Simulation summary

r2SCAN gives the (10-14) face of trigonal GaMo5 in P-3m1 a γ_surf of 2.79 J m-2.

r²SCAN+rVV10 predicts that the (11-2) surface of brannerite-type MgV2O6 in C2/m has a γ_surf of 1.10 J m-2.

r²SCAN+rVV10 predicts that the (211) face of cubic Ac3OTl in Pm-3m has a γ_surf of 0.92 J m-2.

r²SCAN+U+rVV10 gives the (010) surface of Na2FeO4 in Cmcm (remark: perhaps lowered by a distortion) a γ_surf of 0.44 J m-2.

r²SCAN+rVV10 gives the (0001) surface of K4AgAsSe in R3m (remark: may be polar) a γ_surf of 0.26 J m-2.

r2SCAN predicts that the (10-1) surface of Zr7Sn15TaMoO48 in P1 has a γ_surf of 1.22 J m-2.

r2SCAN gives the (301) face of orthorhombic Ir2PTb in Pnma a γ_surf of 1.49 J m-2.

r2SCAN predicts that the (011) face of orthorhombic Cu2S (cuprous sulfide) in Cmcm has a γ_surf of 0.36 J m-2.

r2SCAN gives the (103) surface of Na2PtCuAl4Ge2 in P4mm a γ_surf of 0.94 J m-2.

r2SCAN predicts that the (100) face of monoclinic B3Li3O9Pr2 in P21/c has a γ_surf of 0.88 J m-2.

r2SCAN gives the (210) surface of double perovskite Ba2ScTaO6 in Fm-3m a γ_surf of 1.39 J m-2.

r²SCAN+rVV10 predicts that the (122) face of tetragonal AgBe5Cu9Si5Te20 in I-4 (remark: may be polar) has a γ_surf of 0.59 J m-2.